Formula  Symmetry  Case  Method  Result
tetragonal PbGe3  P-4m2  -  DFT (LDA)  elastic constant C33 91.58 GPa; elastic constant C44 43.05 GPa; Poisson's ratio (Hill average) 0.243; longitudinal speed of sound in a polycrystal 3.867 km/s; transverse speed of sound in a polycrystal 2.254 km/s; elastic Debye temperature 253.2 K
AlB7N8  Cm  at 2 GPa  PBE+D3(BJ)  volume 9 Å³/atom
BaSc2HfO6  I-42m  on the lattice of BaAl2HfO6  DFT-PBEsol  mean distance to the nearest neighbour 2.018 Å; mean distance from the Sc site to its 6 nearest neighbours 1.965 Å
monoclinic Al2Ga2P3As  Pm  (100) biaxial strain, ε = +1.2%  DFT-PBEsol  calculated band gap 1.2 eV